{"formula": "Zr6ZnSn", "sg": "Pm-3", "xc": "anisotropic Eliashberg theory in r²SCAN", "Tc within anisotropic Migdal-Eliashberg theory at the r2SCAN level [K]": 4.2}
{"formula": "orthorhombic Ag1 Ga1 Mg2 Se4", "sg": "Pmn21", "xc": "r²SCAN+rVV10", "G-modulus [GPa]": 17, "Young's modulus [GPa]": 45}
{"formula": "MgHg4S5", "sg": "I-4m2", "case": "carriers: holes, per-atom: 0.05", "xc": "PBEsol", "superconducting critical temperature T_c at a hole concentration of 0.05 per atom [K]": 0.0, "superconducting T_c from an anisotropic calculation at a hole concentration of 0.05 per atom [K]": 0.0, "electron-phonon coupling strength at a hole concentration of 0.05 per atom": 0.13, "Allen–Dynes logarithmic average frequency (0.05 holes/atom) [meV]": 7.4}
{"formula": "Zn3BeS4", "sg": "I-42m", "xc": "B3LYP", "magnetic moment per atom [Bohr magnetons per atom]": 0.00}
{"formula": "MnTaO4", "sg": "P-1", "xc": "r2SCAN", "cell volume per atom [Å^3/atom]": 11.0}
{"formula": "B2 ScZn", "sg": "Pm-3m", "xc": "Meep, on r²SCAN", "photomask dense-line image contrast [%]": 91.3, "best focus (BF) difference between two pitches on the photomask [nm]": 10.9}
{"formula": "tetragonal In3 S6 Sc1", "sg": "I41/amd", "case": "temperature: 300", "xc": "Boltzmann equation in r²SCAN", "direction-averaged lattice contribution to the thermal conductivity at 300 K from Boltzmann transport theory at the r2SCAN level [W/m·K]": 2.25, "ratio of largest to smallest principal lattice thermal conductivity at 300 K from the phonon Boltzmann equation at the r²SCAN level": 1.01, "r2SCAN average phonon linewidth-to-frequency ratio at 300 K [%]": 2.7, "relative coherence contribution to the lattice thermal conductivity at 300 K (BTE, r2SCAN) [%]": 13.17}
{"formula": "orthorhombic O4 S3 Tb4", "sg": "Amm2", "xc": "r²SCANh", "heat of formation [eV per atom]": -3.21}
{"formula": "NdMg4Ga2", "sg": "Cmmm", "xc": "r2SCAN", "density [g/cm³]": 4.06, "E_compound − E_competing phases [meV/atom]": 10, "DOS at the Fermi level [per eV per atom]": 0.40}
{"formula": "orthorhombic Al2 B2 Fe2 Pd1", "sg": "Cmmm", "xc": "r2SCAN", "bulk modulus B_0 [GPa]": 200}
{"formula": "CoPt3O6", "sg": "Cmmm", "xc": "r2SCAN", "phonon MFP at 50% of cumulative κ_L at 300 K from the Boltzmann transport equation with r2SCAN [nm]": 90.1, "fractional four-phonon contribution to the inverse lifetime of heat-carrying phonons at 300 K from Boltzmann transport theory at the r2SCAN level [%]": 9.5}
{"formula": "orthorhombic Ga1 La1 O1 Se2", "sg": "Pca21", "case": "temperature: 900, bands: hse06, doping: 19", "xc": "r²SCAN's bands fitted to HSE06's (with spin-orbit coupling)", "bandgap of the input band structure (HSE06 with spin-orbit coupling, negative if the bands overlap) [eV]": 2.46}